CCSD(T) with measured sublimation enthalpies predicts that the reaction Ru(CH3)Cp(CO)2(g) + (CH3)3CNH2(g) → Ru(s) + 9/2 C2H4(g) + HCN(g) + 2 CO(g) has a ΔH_298K for the reaction of 4.83 eV.
ωB97M-V with measured sublimation enthalpies predicts that the reaction 1/2 [IrCl3]2(g) + 3/4 Si2H6(g) → Ir(s) + 3/2 SiCl2(g) + 9/4 H2(g) (remark: this method missed its lab check) has a ΔH_298K for the reaction of -2.85 eV.
ωB97M(2) with measured sublimation enthalpies and rev-vdW-DF2's formation energy of the solid gives the reaction Ni(iPr-amd)2(g) + 2 SiH4(g) → NiSi2(s) + 2 CH3CH(CH3)NC(CH3)NC(CH3)CH3(g) + 5 H2(g) (iPr-amd: N,N'-diisopropylacetamidinate) (remark: the same calculation in ωB97M-V missed its lab check) a ΔH_298K for the reaction of -0.52 eV.
ωB97M-V with measured sublimation enthalpies gives the reaction MoO2Cl2(g) + CH3OH(g) → Mo(s) + CO2(g) + 2 HCl(g) + H2O(g) (remark: this method missed its lab check) a ΔH_298K for the reaction of -0.59 eV.
ωB97M(2) with measured sublimation enthalpies gives the deposition of solid Rh from RhCl(CO)₂ vapor and 1/6 equiv of gaseous Al(CH₃)₃ with 1/6 AlCl₃, 1/2 CH₃Cl and 2 CO as gas-phase byproducts (remark: the same calculation in ωB97M-V missed its lab check) a ΔH_298K for the reaction of -0.63 eV.
ωB97M-V with measured sublimation enthalpies and rev-vdW-DF2's formation energy of the solid predicts that the reaction 3 Ir(C2H4)2Cp(g) + 5/3 Si3H8(g) → Ir3Si5(s) + 3 CpH(g) + 6 C2H4(g) + 31/6 H2(g) (remark: this method missed its lab check) has a ΔH_298K for the reaction of -5.91 eV.
ωB97M-V with measured sublimation enthalpies and rev-vdW-DF2's formation energy of the solid gives the reaction 2 TaBr5(g) + 13/3 [Al(CH3)2Cl]2(g) → Ta2Al(s) + 13/3 Al(CH3)Cl2(g) + 10/3 AlBr3(g) + 13 CH3(g) (remark: this method missed its lab check) a ΔH_298K for the reaction of 24.52 eV.